crystal  symmetry  system  method  remark  result
ordered Hf$_{0.2}$Zr$_{0.8}$N  R-3m  -  DFT-r2SCAN  -  density of states within about 0.4 eV of the Fermi level 0.314 states/eV per atom
Ca$_5$Si$_3$  Fmmm  point defect Sn$_{Si}$ (8-fold site), site fraction 1/12  DFT-PBEsol  doubtful  density of states within about 0.4 eV of the Fermi level 0.408 states/eV per atom
Ti2GeNi3  C2  -  DFT-PBEsol  -  density of states within about 0.4 eV of the Fermi level 0.753 states/eV per atom
NbWSe$_4$  P-6m2  -  DFT-r2SCAN  -  density of states within about 0.4 eV of the Fermi level 0.393 states/eV per atom
CoNi$_3$Ge$_2$Si$_2$  Pm  -  DFT-PBEsol  -  density of states within about 0.4 eV of the Fermi level 0.357 states/eV per atom
Ni$_4$AgCuSn$_2$  R-3m  biaxially strained by +1.6% in the (0001) plane ({111} in cubic notation)  DFT-PBE  -  density of states within about 0.4 eV of the Fermi level 0.596 states/eV per atom
TaWSSe$_3$  P3m1  point defect Cl$_{S}$, site fraction 1/4  PBE+D3(BJ)  -  density of states within about 0.4 eV of the Fermi level 0.273 states/eV per atom
In$_2$Sc$_2$Se$_3$Te$_3$  Imm2  -  DFT-PBE  -  density of states within about 0.4 eV of the Fermi level 0.320 states/eV per atom
Pt$_9$GaSn$_2$  P-3m1  -  DFT-PBE  -  density of states within about 0.4 eV of the Fermi level 0.388 states/eV per atom
α-molybdenum disilicide  -  -  DFT-PBEsol  -  density of states within about 0.4 eV of the Fermi level 0.129 states/eV per atom
WNbS$_2$Se$_2$  P3m1  -  optB88-vdW  -  density of states within about 0.4 eV of the Fermi level 0.383 states/eV per atom
Sr$_2$Pd$_2$In  P-1  point defect Hg$_{In}$, site fraction 1/6  DFT-PBE  -  density of states within about 0.4 eV of the Fermi level 0.467 states/eV per atom
ordered W$_{0.25}$Mo$_{0.75}$N  Cm  point defect Sn$_{W}$ (site 1 of 2), site fraction 1/4  DFT-r2SCAN  -  density of states within about 0.4 eV of the Fermi level 0.353 states/eV per atom
MgMn$_4$O$_8$  R-3m  -  DFT-PBEsol  -  density of states within about 0.4 eV of the Fermi level 0.383 states/eV per atom; spin polarisation near the Fermi level -91.61 %; largest spin moment on one atom 2.147 μB
Ru2PSb  Pmn21  Se substituting for P, 12.5% Se  DFT-PBE  doubtful: the average over energy may be far from the value at the Fermi level itself, and can even change the other way  density of states within about 0.4 eV of the Fermi level 0.614 states/eV per atom
Ru$_3$MnO$_8$  C2/m  -  BLYP  -  density of states within about 0.4 eV of the Fermi level 0.607 states/eV per atom; spin polarisation near the Fermi level 4.21 %; largest spin moment on one atom 2.507 μB
YbBiSb  Amm2  point defect Pb$_{Sb}$ (next to 4 Bi, 2 Sb and 6 Yb), site fraction 1/12  DFT-r2SCAN  -  density of states within about 0.4 eV of the Fermi level 1.216 states/eV per atom
molybdenum tetraboride  Immm  -  DFT-PBEsol  -  density of states within about 0.4 eV of the Fermi level 0.101 states/eV per atom
manganese ditelluride  Pa-3  point defect As$_{Te}$, site fraction 1/16  DFT-r2SCAN  not the ground state  density of states within about 0.4 eV of the Fermi level 0.470 states/eV per atom; spin polarisation near the Fermi level -0.40 %; net spin moment of the cell 26.11 μB; largest spin moment on one atom 3.623 μB
HfCoNiSi$_2$  C2/m  point defect Zn$_{Co}$, site fraction 1/6  DFT-r2SCAN  -  density of states within about 0.4 eV of the Fermi level 0.433 states/eV per atom; spin polarisation near the Fermi level -1.22 %; largest spin moment on one atom 0.773 μB
lautite (CuAsS)  -  neutral point defect V$_{S}$, supercell of 24 atoms  DFT-r2SCAN  -  density of states within about 0.4 eV of the Fermi level 0.077 states/eV per atom
Zr$_4$Al$_2$CN  P-3m1  point defect H$_{C}$, site fraction 1/4  LAK  -  density of states within about 0.4 eV of the Fermi level 0.409 states/eV per atom
rhombohedral antimony  R-3m  neutral point defect C$_{i}$, supercell of 32 atoms  DFT-PBEsol  -  density of states within about 0.4 eV of the Fermi level 0.356 states/eV per atom
ordered Sn$_{0.5}$Ge$_{0.5}$Se$_2$  P2/m  point defect P$_{Se}$ (next to 2 Ge and 1 Sn), site fraction 1/16  DFT-r2SCAN  -  density of states within about 0.4 eV of the Fermi level 0.361 states/eV per atom
Sc$_2$Pt$_3$Si$_2$  Pbam  -  DFT (LDA)  -  density of states within about 0.4 eV of the Fermi level 0.243 states/eV per atom
Ba$_2$NbZrO$_6$  P4/mmm  point defect In$_{Ba}$, site fraction 1/8  DFT-PBE  doubtful  density of states within about 0.4 eV of the Fermi level 0.175 states/eV per atom
InPbTe2  R-3m  -  RPBE  -  density of states within about 0.4 eV of the Fermi level 0.440 states/eV per atom
CoPt$_2$Ni  Cmmm  point defect Fe$_{Co}$, dopant: Fe, 25%  AM05  -  density of states within about 0.4 eV of the Fermi level 1.247 states/eV per atom; spin polarisation near the Fermi level -43.23 %; net spin moment of the cell 14.47 μB; largest spin moment on one atom 2.976 μB
silver tin diselenide  R-3m  -  DFT-PBE  -  density of states within about 0.4 eV of the Fermi level 0.276 states/eV per atom
ZrTiNbN3  Imm2  neutral Nb vacancy, 30-atom cell  DFT-r2SCAN  -  density of states within about 0.4 eV of the Fermi level 0.337 states/eV per atom
Li$_3$Zn  Fm-3m  point defect As$_{Zn}$, site fraction 1/8  PW91  -  density of states within about 0.4 eV of the Fermi level 0.381 states/eV per atom
Ni3S4  Fd-3m  neutral Ni vacancy (6-fold site), 28-atom cell  DFT-PBEsol  -  density of states within about 0.4 eV of the Fermi level 0.586 states/eV per atom